First-principles data

PBEsol run on orthorhombic NbO4Ti (#51), (100) face, slab thickness = 3.9 Å finished: DOS within ~0.2 eV of EF = 0.318 states/eV per atom, DOS spin polarization near EF = 44.95 %, largest on-site spin moment = 0.344 Bohr magnetons
r²SCAN run on Sc6FeSe2 (P-62m), (10-10) surface, 12.7 Å film finished: DOS within ~0.2 eV of EF = 0.863 states/eV per atom
PBEsol run on monoclinic GeTe2 (#15) finished: DOS within ~0.2 eV of EF = 0.216 states/eV per atom
r²SCAN run on tetragonal Pd6SiZn (#139), (100) face, slab thickness = 8.1 Å finished: DOS within ~0.2 eV of EF = 0.533 states/eV per atom
r²SCAN run on orthorhombic CuFePt (#44), (010) face, slab thickness = 9.1 Å finished: DOS within ~0.2 eV of EF = 0.566 states/eV per atom, DOS spin polarization near EF = -48.09 %, largest on-site spin moment = 3.318 Bohr magnetons
HISS+SOC run on LaPdAuSn2 (P21/m), (010) surface, 4.6 Å film finished: DOS within ~0.2 eV of EF = 0.599 states/eV per atom
r²SCAN run on SrCa2Zn2 (I4/mmm), (100) surface, 9.8 Å film finished: DOS within ~0.2 eV of EF = 0.839 states/eV per atom
HSE12s+SOC run on WMoGe2Si2 (P4/mmm), (110) surface, 4.6 Å film finished: DOS within ~0.2 eV of EF = 0.661 states/eV per atom